Simulation summary

TiO2 (anatase, 16 f.u.) with Zn on 1 of the Ti sites and 2 H in interstitial positions, lowest arrangement found, stress-free, space group P1, the ideal anatase cell's axes a ≤ b / r2SCAN+rVV10 (remark: this method missed its lab check) / soft-mode frequency along a: 246 cm-1 / soft-mode frequency along b: 246 cm-1 / soft-mode frequency along c: 333 cm-1 / soft-mode share of the ionic permittivity along a: 0.18 / soft-mode share of the ionic permittivity along b: 0.20 / soft-mode share of the ionic permittivity along c: 0.51
amorphous multicomponent oxide with In, Ga and Zn cations in a mole ratio of 2:3:1, O atom (bonded to 2 In and 1 Ga; 2.79 Å from the defect) at an O vacancy holding one H (charge -1; as H on metal; the missing O was bonded to 1 In, 1 Ga and 2 Zn; nearest metals Zn at 1.8 Å, Zn at 1.9 Å, Ga at 2.1 Å, In at 2.4 Å and In at 3.4 Å) / r2SCAN (remark: not checked against measurements; a learned potential made the glass; metals trap two of the electrons, and in HSE06 such forms are almost never as stable as charge +1; without the cell's charged background, about 0.2 eV higher per unit of positive charge; with the core hole its sign may differ) / initial-state O 1s binding-energy shift (relative to its element's mean in the defect-free film): -0.51 eV / initial-state O 1s binding-energy shift (relative to the same atom without the defect): -0.13 eV
theta-Al2O3 [C2/m], vacancy of O, on the O site with 3 Al neighbours at a mean 1.79 Å, net spin 1 μB at charge +1 and 0 μB at charge 0, in a metastable form at charge +1 / HISS + one-dimensional multiphonon theory with HSE06 coupling (remark: one charge is never the lowest (negative U); such values missed their lab check badly, and real capture can be far faster) / direct multiphonon capture cross-section at 300 K (hole capture at charge 0): 8.3e-20 cm²
a-InZnO (In:Zn = 2:1), O atom (neighbours Zn at 1.97 Å (which has 4 O), Zn at 2.02 Å (5 O), In at 2.13 Å (6 O), In at 2.17 Å (6 O)), defect-free, quenched sample 5, 1 eV broadening, energy scale calibrated to ZnO's measured peak / LAK with a full core hole on r2SCAN geometries (remark: not checked against measurements; a learned potential made the glass) / peak cross-section of the O K-edge absorption (1st of 3 peaks): 0.98 Mb / peak cross-section of the O K-edge absorption (2nd of 3 peaks): 0.88 Mb / peak cross-section of the O K-edge absorption (3rd of 3 peaks): 0.47 Mb
gas-phase ion-pair formation e⁻ + IrCp(CO)(thf) → Ir(CO)(thf)⁺ + Cp⁻ + e⁻, thf: tetrahydrofuran / r2SCAN-D4//ωB97X-D3(BJ) (remark: not checked against measurements) / thermochemical threshold energy at 0 K: 8.38 eV
bixbyite In2O3 [Ia-3], Ga on In's site next to Si on In's site, in its lowest form at each charge / r2SCAN (remark: not checked against measurements) / lowest principal value of the elastic dipole (positive if it expands the crystal) (charge +1, Fermi level at the valence band top): -21.9 eV / middle principal value of the elastic dipole (positive if it expands the crystal) (charge +1, Fermi level at the valence band top): -21.4 eV / highest principal value of the elastic dipole (positive if it expands the crystal) (charge +1, Fermi level at the valence band top): -11.0 eV
Si3H8(a) → SiH3SiHSiH3(a) + H(a) on Si-terminated NbSi2(10-12) predosed to a coverage of 16.3 F atoms/nm², 1.53 nm² cell / optB88-vdW//rev-vdW-DF2 (remark: the same calculation in rev-vdW-DF2 missed its lab check on clean surfaces' barriers; the surface itself rearranges; the layer rearranges into a lower form than its reference; it may split as it lands; the layer has a lower arrangement that the search missed; counts from the reactant's rearranged layer; may include a further rebuilding of the surface) / activation barrier from the adsorbed reactant: 1.11 eV
nitrided SiO2/Si(001), Si atom (bonded to 2 O at 1.62 to 1.66 Å and 2 Si at 2.34 Å; bonded to the added O; 1.3 Å into the Si from the interface) at a regular Si-Si bond with added O (charge 0; 1.1 Å into the Si from the interface) in a stack / HSE06 ΔSCF (remark: atoms' shifts narrowly missed their lab check; one small model of the interface; the frozen core made Si's shifts 12% too large in test molecules) / core-level Si 2p binding-energy shift (relative to the mean line inside the Si without the defect): 1.75 eV
2×1 Si0.25Ge0.75(001) with an adlayer of hydrogen everywhere but the reacting site, band of the rock of BH2 bonded to two Si (mixed with the twist of BH2 bonded to two Si; one mode per cell) at the reacting site after the step B2H6(g) → BH3* + BH3(g) (at the two atoms of one dimer (bare Si and bare Si)), 2.5 nm² cell / PBEsol (remark: the product may have lower forms) / harmonic wavenumber: 538 cm-1
Si0.5Ge0.5(100)-(2×1), with one Cl on each dimer atom, etch step H(g) → H (on its neighbour Si), with the surface's Ge-Si parted (the first reaction of H• near the Ge-Si dimer bond of (*Si)2(*SiCl)GeCl), near the site: one Si atom starts bonded to Cl at 2.04, Ge at 2.38, Ge at 2.39, Ge at 2.46 Å, 1.22 nm² cell / HSE06-D3(BJ)//r2SCAN+rVV10 with a ωB97M-V cluster correction (remark: not checked against measurements; its electronic state is in doubt; one random arrangement of the alloy) / reaction energy (from the separated reactants to the product): -1.15 eV
interstitial H near the interface of SiO2 on the polar faces of Al0.25Ga0.75N, 0.0 Å into the amorphous SiO2 from interface 2, the N face, (000-1), of Al0.25Ga0.75N against SiO2, bonded to 1 O at charge +1, bonded to 1 N at charge -1 / TASK (remark: one site in one model; a metastable level in HSE06; the H stays a proton, with its electrons on the stack's own atoms; the same calculation in HSE06 missed its lab check) / transition level above valence band of Al0.25Ga0.75N (0/-1): 2.98 eV
α-PdCl2(110), reaction PdI2* → Pd vacancy + PdI2(g) at a top Pd atom (originally bonded to 4 Cl), 1.55 nm² cell / r2SCAN+rVV10 (remark: not checked against measurements; another spin state is close in energy) / desorption energy of the etch product: 5.27 eV